Computed values

ZrRh6Ge4 [P-6m2] was studied in DFT-r2SCAN, where its formation energy from the elements equals -0.7 eV per atom.
DyMgPd [P-62m] was studied in DFT-r2SCAN, where its formation energy from the elements equals -0.7 eV per atom.
arsenic dioxide [Pnma, No. 62] was studied in HSE06+D3, where its formation energy from the elements equals -1.2 eV per atom. In experiments on As2O4 (phase not stated), the formation enthalpy is -734.8 kJ/mol, or -1.269 eV/atom (298 K).
Al2Se2S [Cc] was studied in DFT-r2SCAN, where its formation energy from the elements equals -1.1 eV per atom.
Ti4AlC3 [P63/mmc] was studied in DFT-r2SCAN, where its formation energy from the elements equals -0.9 eV per atom.
Within DFT-r2SCAN, Mn6Si2B [P-62m] is found to have a formation energy from the elements of -0.3 eV per atom.
Within DFT-r2SCAN, NaCa2LaF8 [I4/mmm] is found to have a formation energy from the elements of -4.1 eV per atom.
Within DFT-r2SCAN, Pt3La2Si [Pmm2, No. 25] is found to have a formation energy from the elements of -1.2 eV per atom.
Within DFT-r2SCAN, Ni2Gd2O5 [P4/mmm, No. 123] is found to have a formation energy from the elements of -2.4 eV per atom.
Within DFT-r2SCAN, AuCa3 [Pm-3m, No. 221] is found to have a formation energy from the elements of -0.2 eV per atom.
Within DFT-r2SCAN, Sc3Ge2S [Immm] is found to have a formation energy from the elements of -1.2 eV per atom.
Within optB86b-vdW, Sn3S2Cl2 [C2/m, No. 12] is found to have a formation energy from the elements of -0.8 eV per atom.
Within r2SCAN+rVV10, Bi8Pd3Co [P2/m, No. 10] is found to have a formation energy from the elements of -0.1 eV per atom.
Within DFT-r2SCAN, delafossite ScAgO2 [R-3m, No. 166] is found to have a formation energy from the elements of -2.5 eV per atom.
InIr [Pm-3m, No. 221] was studied in DFT-r2SCAN, where its formation energy from the elements equals -0.1 eV per atom.
RhThC2 [Amm2, No. 38] was studied in DFT-r2SCAN, where its formation energy from the elements equals -0.4 eV per atom.
ScFe3Bi4O12 [C2, No. 5] was studied in DFT-r2SCAN, where its formation energy from the elements equals -1.7 eV per atom.
Bi3Ba5F [I4/mcm, No. 140] was studied in r2SCAN+rVV10, where its formation energy from the elements equals -1.7 eV per atom.
Within DFT-r2SCAN, HfSrN2 [P4/nmm, No. 129] is found to have a formation energy from the elements of -1.6 eV per atom.
La4P3S [Cmmm] was studied in r2SCAN+rVV10, where its formation energy from the elements equals -2.0 eV per atom.
Within DFT-r2SCAN, Cu4Ba3As4 [C2/m, No. 12] is found to have a formation energy from the elements of -0.8 eV per atom.
LiSb4Te7 [P3m1] was studied in r2SCAN+rVV10, where its formation energy from the elements equals -0.2 eV per atom.
Within r2SCANh, CuPN2 [I-42d] is found to have a formation energy from the elements of -0.3 eV per atom.
Within DFT-r2SCAN, cubic double perovskite TaScBa2O6 is found to have a formation energy from the elements of -3.5 eV per atom.